formula & symmetry & system & functional & remark & result \\
\hline
cubic Y2O3 & Ia-3 & F on O's site, charge 0, spin 1/2, about C1 symmetry, nucleus: Y with 6 O at 2.28 to 2.34 Å, 3.71 Å from the atom with the most spin & HSE06 & hardly checked against measurements for such a metal; this charge is never the stable one; the orbital term is left out, and may be large; the isotropic part lacks core polarization & isotropic ⁸⁹Y hyperfine coupling a -26.2 MHz; axial ⁸⁹Y hyperfine coupling b (A∥ = a + 2b) -1.40 MHz \\
[SiO(C6H4O2)(OH)2]²⁻ dianion in the aqueous phase & - & tetrahedral, singlet, ligand bound by 1 phenolic O; ligand, in any protonation state: catecholate & B3LYP-D4/C-PCM with no outer waters & - & bond length from Si to the ligand's phenolic O 1.691 Å; bond length from Si to oxo 1.569 Å; shortest bond length from Si to hydroxide 1.651 Å; longest bond length from Si to hydroxide 1.680 Å \\